Simulation summary

At the HSE06 level, Na₂AgAuTe₂ (space group P6̄m2) shows a lowest optical phonon at the zone centre (negative if imaginary) of 10.28 cm⁻¹.
At the MACE-MPA-0+D3(BJ) (machine-learned potential) level, In3Se2S (space group P3m1) shows a lowest optical phonon at the zone centre (negative if imaginary) of 14.33 cm⁻¹.
At the PET-OMat-S (machine-learned potential) level, ordered Nb₂W₂.₅Mo₀.₅ (space group P4/mmm) shows a lowest optical phonon at the zone centre (negative if imaginary) of 45.01 cm⁻¹.
According to EAM (force field), CoPt₂Ni₅ (space group Cmmm) has a lowest optical phonon at the zone centre (negative if imaginary) of 70.50 cm⁻¹.
According to LDA, Rb₂LiMnH₆ (space group P3̄m1) has a lowest optical phonon at the zone centre (negative if imaginary) of 59.49 cm⁻¹.
According to PBEsol, Cu₆InSn (space group P6̄m2) has a lowest optical phonon at the zone centre (negative if imaginary) of 83.63 cm⁻¹.
At the PET-OMAD-S+D3(BJ) (machine-learned potential) level, acetonitrile (space group P2₁/c) shows a lowest optical phonon at the zone centre (negative if imaginary) of 66.04 cm⁻¹.
According to PBEsol+D3(BJ), AgIn₃P₂Te₂ (space group P4̄m2) has a lowest optical phonon at the zone centre (negative if imaginary) of 21.96 cm⁻¹.